Q: What does r²SCAN give for LaMg3Zn2 in #12?
A: The ε2^inter(0.5 eV) is 86, the ε2^inter(0.75 eV) is 52, the ε2^inter(1 eV) is 33, the ε2^inter(1.25 eV) is 26, the ε2^inter(1.5 eV) is 23 and the ε2^inter(2 eV) is 21.

Task: estimate the r²SCAN result for Ti4N5 in #87.
Answer: elastic stiffness constant C16 -8.1 GPa

Task: estimate the r2SCAN+U result for Ba3Cr2O8 (barium chromate(V)) in #9.
Answer: net magnetization 0.2 μB/atom

Q: What does r²SCAN give for Ca2PdO4 in #55?
A: The me* is 1.50 m0.